First-principles data

Within PBEsol+SOC, Fe5Pt2 (C2/m) is found to have a net magnetization of 1.98 μB per atom.
Ca4Ir2RuPtN4 (Fmmm) was studied in PET-OMat-S (machine-learned potential), where its bulk modulus B equals 102 GPa.
Within MACE-MPA-0 (machine-learned potential), Mg6WO8 (Fm-3m) is found to have a Voigt–Reuss–Hill shear modulus of 74.90 GPa, a VRH-averaged elastic modulus E of 188.2 GPa, a C11 of 203.2 GPa, a C12 of 91.68 GPa, a C44 of 91.25 GPa and a Poisson's ratio (Voigt–Reuss–Hill average) of 0.257.
Cs4Pb4I3Cl9 (Pm) (+3% biaxial strain in the (100) plane) was studied in r2SCAN meta-GGA, where its mh* (harmonic average over directions) equals 1.934 mₑ, its strain energy per atom equals 3.713 meV atom⁻¹ and its average in-plane stress (tensile positive) equals 0.574 GPa.
W3Se3S2Te (Cm) (+6.75% shear strain between [100] and [010]) was studied in HSE06+D3, where its theoretical band gap equals 1.39 eV.
Within LC-ωPBE, Cu3Sc3SiSe8 (P-4) (on the lattice of Cu3Ga3SiSe8) is found to have a theoretical smallest valence-to-conduction band gap at the same k-point of 7.758 eV.
Within PET-OMat-S (machine-learned potential), In5Au2SnSb (Imm2) (remark: doubtful: it relaxed to a cell whose proportions differ from the given one's by over 8%; without LO-TO splitting) is found to have a highest phonon wavenumber at q = 0 (without LO–TO splitting) of 127 cm-1.
Hf2Ta6SiGe3 (C2) was studied in DFT-LDA, where its DOS near EF (about ±0.4 eV) equals 0.584 states/eV per atom.
Ti4CoNiAl5 (Pm) (-3% biaxial strain in the (010) plane, other dimensions held) was studied in r2SCAN meta-GGA, where its DOS near EF (about ±0.4 eV) equals 0.522 states/eV per atom, its strain energy per atom equals 29.14 meV atom⁻¹ and its average in-plane stress (tensile positive) equals -10.95 GPa.
Within SG4, TaNbW2 (Pmmm) is found to have a wavenumber of the lowest-lying optical phonon at the Brillouin zone centre (negative if imaginary) of 143.4 cm-1.
MgZnS2 (P-4m2) was studied in SevenNet-l3i5 (machine-learned potential), where its V/N equals 21.7 Å^3/atom.
CuIrAl10 (Pmmm) (+2.25% shear strain between [010] and [001]) was studied in DFT (PBEsol), where its theoretical band gap equals 0.00 eV.
Within PET-OMat-S (machine-learned potential), NbIrCoAl (P42/mmc) is found to have a wavenumber of the lowest-lying optical phonon at the Brillouin zone centre (negative if imaginary) of 72.32 cm-1.
Within HSE06 hybrid DFT, Pb3Te4 (C2/m) is found to have a V/N of 36.5 Å^3/atom.
Within r2SCAN+D3(BJ), Bi4Ge3O12 (I4/mmm) (+3% uniaxial strain along [110]) is found to have a strong optical absorption onset E_onset at 10 μm⁻¹ of 4.147 eV, a reflectance at 589 nm of 18.66 %, a n at 589 nm of 2.521, an absorption index k at 589 nm of 0.000, a n at 193 nm of 2.507 and an absorption index k at 193 nm of 1.641. As measured, unstrained Bi4Ge3O12 (I-43d) has a refractive index of 2.1 (single crystal, at 480 nm).
Cu2Al (Immm) was studied in PET-MAD-S 1.6 (machine-learned potential) (remark: doubtful: it relaxed to a cell whose proportions differ from the given one's by over 8%), where its Voigt–Reuss–Hill shear modulus equals 62.63 GPa, its VRH-averaged elastic modulus E equals 162.0 GPa, its Poisson's ratio (Voigt–Reuss–Hill average) equals 0.293, its longitudinal acoustic velocity (polycrystalline average) equals 5.546 km/s, its polycrystalline shear wave velocity equals 3.001 km/s and its ΘD (elastic) equals 432.4 K.